Relaxed structures from a DFT study of Mg on Hf's site next to interstitial H in HfO2 (Pca21)

They can include metastable forms, forms that only their symmetry keeps from distorting, and reference structures, such as a clean host or a free molecule. Many lattices were held, and may come from another functional. Learned potentials proposed many of the starting structures, and made any amorphous part.

A supercell with the defect (1 H, 47 Hf, 1 Mg and 96 O atoms, net moment 1 μB), relaxed in HSE06:
145
Lattice="-5.2461 -10.0602 5.0588 -5.2461 5.0301 -10.1176 5.2461 -5.0301 -10.1176" pbc="T T T"
Hf -0.178 -1.171 -17.703
O -1.403 -4.836 -16.448
O -1.41 0.187 -16.442
O -0.688 -2.166 -15.88
Hf -2.441 -6.203 -15.168
Hf 0.193 -3.856 -15.178
Hf -2.446 -1.175 -15.174
O -3.837 -5.211 -13.919
O -1.204 -4.828 -13.925
O -3.832 -0.189 -13.917
O -1.209 0.179 -13.91
O -4.539 -7.902 -13.368
O -4.563 -2.858 -13.367
O 0.708 -2.858 -13.369
O -1.927 -2.169 -13.36
O -1.94 -7.158 -13.334
Hf -2.775 -8.903 -12.653
Hf -5.397 -6.218 -12.652
Hf -0.18 -6.2 -12.643
Hf -2.799 -3.861 -12.649
Hf 2.452 -3.853 -12.63
Hf -0.182 -1.188 -12.648
Hf -2.804 1.176 -12.642
O -4.039 -10.242 -11.378
O -1.428 -9.865 -11.357
O -4.028 -5.215 -11.391
O 1.21 -5.216 -11.381
O 3.828 -4.855 -11.37
O -1.41 -4.829 -11.388
O -4.038 -0.199 -11.389
O -1.413 0.186 -11.381
O -5.971 -2.19 -10.862
O -3.333 -7.886 -10.821
O -5.943 -7.204 -10.841
O -0.705 -7.19 -10.828
O -3.329 -2.855 -10.842
O 1.914 -2.857 -10.826
O -0.705 -2.168 -10.835
O -3.337 2.17 -10.841
Hf -2.481 -11.177 -10.101
Hf -5.069 -8.882 -10.109
Hf 0.163 -8.901 -10.137
Hf -2.446 -6.206 -10.121
Hf 2.781 -6.216 -10.105
Hf -5.066 -3.857 -10.115
Hf 0.17 -3.86 -10.115
Hf -2.452 -1.18 -10.109
Hf -5.061 1.169 -10.105
O -3.837 -5.213 -8.869
O 1.4 -5.219 -8.852
O -6.459 -4.847 -8.869
O -1.213 -4.839 -8.855
O 4.016 -4.84 -8.851
O -3.817 -0.175 -8.859
O -6.46 0.177 -8.861
O -3.837 -10.238 -8.847
O -1.216 -9.871 -8.836
O -1.172 0.2 -8.848
O -1.933 -12.222 -8.277
O -4.537 -7.897 -8.294
O 0.703 -7.896 -8.307
O -7.157 -7.217 -8.328
O -1.927 -7.19 -8.294
O 3.325 -7.205 -8.298
O -4.534 -2.846 -8.324
O 0.716 -2.847 -8.316
O -7.158 -2.172 -8.298
O -1.909 -2.159 -8.307
O -4.538 2.165 -8.29
Hf -0.184 -11.253 -7.569
Hf -2.79 -8.878 -7.573
Hf 2.437 -8.899 -7.588
Hf -5.42 -6.197 -7.597
Hf -0.175 -6.211 -7.585
Hf -8.035 -3.855 -7.569
Hf -2.801 -3.853 -7.59
Hf 2.45 -3.865 -7.585
Hf -5.415 -1.168 -7.573
Hf -0.169 -1.18 -7.586
Hf -2.766 1.212 -7.594
O -4.025 -5.218 -6.353
O -6.64 -4.857 -6.351
O -4.039 -10.252 -6.33
O 1.212 -10.251 -6.323
O -1.416 -9.876 -6.309
O -9.279 -5.22 -6.322
O 1.213 -5.223 -6.327
O -1.403 -4.824 -6.329
O -4.014 -0.175 -6.324
O -1.367 0.224 -6.307
O -0.711 -12.233 -5.754
O -3.345 -7.889 -5.751
O 1.919 -7.893 -5.775
O -5.958 -7.212 -5.817
O -0.713 -7.201 -5.778
O -8.567 -2.864 -5.766
O 1.92 -2.877 -5.771
O -3.33 -2.843 -5.8
O -5.948 -2.161 -5.772
O -0.697 -2.158 -5.775
O -3.264 2.189 -5.773
Hf 0.178 -13.932 -5.051
Hf -5.096 -8.902 -5.119
Hf 0.172 -8.884 -5.06
Hf -2.464 -6.173 -5.069
Hf 0.172 -3.864 -5.055
Hf -2.451 -1.18 -5.051
Hf -2.452 -11.234 -5.037
Hf -7.666 -6.203 -5.023
Hf -5.082 -3.868 -5.048
O -3.808 -5.154 -3.856
O -6.546 -4.739 -3.851
O -3.832 -10.187 -3.787
O -1.202 -9.877 -3.784
O -9.112 -5.245 -3.786
O -1.199 -4.876 -3.802
O -3.826 -0.182 -3.795
O -1.209 0.157 -3.767
O -4.537 -7.775 -3.267
O -7.121 -7.225 -3.284
O -1.922 -2.203 -3.252
O -1.926 -12.218 -3.229
O -2.002 -7.212 -3.248
O 0.702 -2.872 -3.241
O -4.555 -2.849 -3.242
Mg -5.489 -6.018 -2.638
Hf -2.744 -8.921 -2.48
Hf -0.177 -6.2 -2.524
Hf -2.828 -3.886 -2.525
Hf -0.184 -1.205 -2.489
O -4.001 -10.283 -1.268
O -1.388 -9.886 -1.264
O -1.407 -4.845 -1.274
O -4.05 -5.274 -1.242
O -3.334 -7.933 -0.673
O -3.34 -2.874 -0.719
O -0.716 -2.178 -0.698
O -5.862 -7.171 -0.555
H -5.086 -6.572 -0.591
Hf -2.428 -11.264 0.004
Hf -2.446 -6.201 -0.005
Hf -5.029 -9.005 0.062
O -3.83 -10.278 1.271
O -3.85 -5.243 1.268
O -4.546 -7.923 1.848
